DFT results

monoclinic Hf3TiN4Br4 [#6] was studied in LDA (remark: doubtful: it includes the strain energy of another functional's geometry), where its mixing energy relative to TiNBr and HfNBr in the R-3m structure equals 13.30 meV per atom.